Task: estimate the r²SCAN+rVV10 result for the etch step (*Si)SiHCl2 + H2O(g) → *SiH + SiHCl2(OH)(g) (H2O breaking the last Si-Si back bond) on Si(111), with one H on each top Si atom (1.15 nm² cell) (remark: its k-points omit Γ, so the gap may be too wide).
Answer: E_HOMO (slab, before reaction, vs. vacuum) -5.32 eV, pre-reaction lowest unoccupied energy level of the slab with respect to vacuum -3.88 eV and vacuum-aligned highest occupied level of the product slab, free of gaseous products -5.05 eV

Q: What does r²SCAN+rVV10 give for the etch step (*O)3Si(CF3) + HCl(g) → (*O)3SiCl + CHF3(g) (HCl replacing CF3) on α-cristobalite SiO₂(101) surface with 4.9 single silanols/nm² (computational cell spanning 1.63 nm² in the surface plane)?
A: The E_HOMO (slab, before reaction, vs. vacuum) is -8.40 eV, the pre-reaction lowest unoccupied energy level of the slab with respect to vacuum is -1.65 eV and the difference in outward supercell dipole between the transition state and the starting surface (TS minus surface) is -0.13 e Å.